- intermetallic HgIn2Bi (Fm-3m): r2SCAN+rVV10 free-carrier plasma energy without interband screening 6.92 eV, lowest plasmon energy 10.96 eV, solar absorptance αs (opaque) 29 %, VLT (10 nm film) 7 %, mean interband ε″ (800–2500 nm) 34
- intermetallic Zr2Ni2Cu (P4/mbm): r²SCAN free-carrier plasma energy without interband screening 4.11 eV, minimum principal-axis bare plasma energy ħω_p,min 3.78 eV, lowest plasmon energy 15.15 eV, localised surface plasmon Q factor (−ε1/ε2) for 633 nm light 0.06, solar absorptance αs (opaque) 40 %, VLT (10 nm film) 21 %